First-principles data

CaThBr6 (C2/m) | r2SCAN+rVV10 (remark: doubtful: it includes the strain energy of another functional's geometry) | ΔE_f: -2.3 eV per atom
HfTiNb6 (Cmmm) | MACE-MPA-0 (machine-learned potential) | ΔE_f: 0.1 eV per atom
Ni6Ga4AlTl (I4/mmm) | HSE06 hybrid DFT | ΔE_f: -0.3 eV per atom
ZnInGa (P4/nmm) | DFT (PBEsol) | ΔE_f: 0.0 eV per atom